Task: estimate the r²SCAN+rVV10 result for polar Pca2₁ HfO2 containing Pb on 3.12% of cation sites together with compensating O-site vacancies on 1.56% of O sites (fully relaxed, single Hf31PbO63 SQS) (remark: not checked against measurements).
Answer: computed energy gap (counting any defect levels) 3.54 eV

Task: estimate the r²SCAN + T-matrix and Boltzmann transport result for Ge on Ga's site in zinc-blende GaP in F-43m (charge +1, no free-carrier scattering, 1e20 defects/cm³) (remark: this method missed its lab check on dopants that give free carriers; the defect's scattering is probably a little low).
Answer: lattice thermal conductivity κ_L at 300 K including only the force-constant perturbation of the defect 95.1 W/m·K

Q: What does r²SCAN-D4/SMD//B3LYP-D4 give for the reaction of SiH2(GeH3)–GeH3 (model compound for SiGe) with HF and the H3O⁺ ion that cleaves the Si–Ge linkage in water (microsolvated by 3 additional H2O, c(preassociated etchant) = 1 mol/L, direct path without an adduct) (remark: this method missed its lab check; ωB97M-V's barriers for Ge and SiGe are far above those from measured etch rates)?
A: The effective activation Gibbs energy at 25 °C (maximum rise above the lowest preceding minimum, reactants included) is 126.7 kJ/mol and the log10 of the per-bond transition state theory rate in s⁻¹ at 25 °C with 1 M preformed etchant complex is -9.4.

Q: What does PBE0-D3(BJ)/SMD//B3LYP-D4 with no outer waters give for the aqueous conversion of [FeCl2(OH)(H2O)2] (distorted trigonal bipyramidal, sextet) to [FeCl2(OH)(H2O)] (tetrahedral, sextet) (any H2O consumed or released counted as liquid water) (remark: not checked against measurements)?
A: The standard Gibbs energy change (ΔG°, 25 °C) is -3.0 kJ/mol.

Task: estimate the DFT (PBEsol) result for Al4 cluster on Al(111) (lowest-lying isomer found, unreacted with the support) (remark: the same calculation in r2SCAN+rVV10 missed its lab check).
Answer: energy gain per atom on clustering of isolated adatoms (positive if clustering is favorable) 0.42 eV, single-atom removal energy, referenced to an isolated adatom on the surface 0.62 eV, E_f/atom, referenced to the bulk metal 0.42 eV, cohesive energy per atom of the adsorbed cluster, including its bonding to the surface, vs. free atoms (positive = bound) 3.39 eV and ΔE of fission into supported clusters of size 2 and 2 0.85 eV

Task: estimate the ωB97X-D3(BJ) result for gaseous SnCl(OH)2⁻ (singlet, anion of: chlorodihydroxotin).
Answer: vibrational zero-point energy 0.723 eV, harmonic frequency of the softest vibrational mode 98 1/cm and max. harmonic vib. freq. 3878 1/cm

Q: What does r²SCAN+rVV10 give for the etch step (*Si)3Si• + Br2(g) → (*Si)3SiBr + Br(g) (the dangling bond taking Br from Br2) on Si(111) terminated with one F per outermost Si atom (simulation cell with a 1.15 nm² cross-section parallel to the surface) (remark: this method missed its lab check on barriers; no saddle was found; semilocal DFT tends to lower or remove radicals' barriers; the barrier from the intact adsorbed state is unknown)?
A: The activation energy from the initial state is 0.00 eV and the overall activation barrier including product desorption (maximum energy increase from any state to a subsequent one) is 0.25 eV.

Task: estimate the transition-state theory on r²SCAN+rVV10 result for the reaction [C4H7O]* + Hf(MeCp)2Me(OMe) → Me* + [C4H7O]Hf(MeCp)2(OMe)* (Hf(MeCp)2Me(OMe) = methoxo(methyl)bis(methylcyclopentadienyl)hafnium) at a full inhibitor layer of butanal (bound by butanal → C4H7O* + ½ H2; 3.8 per nm²) on Ru (0001), bare (1.57 nm² supercell, gas pressure 10 Pa) (remark: not checked against measurements; a product has no bond to the surface, and might desorb; an unconfirmed saddle; the product can fall back, so it assumes a further step that takes 1 s; with estimated vibrations).
Answer: log10(net TOF / s⁻¹) at 150 °C, without competing reactions -11.6, log10(net TOF / s⁻¹) at 250 °C, without competing reactions -10.2 and log10(net TOF / s⁻¹) at 350 °C, without competing reactions -10.1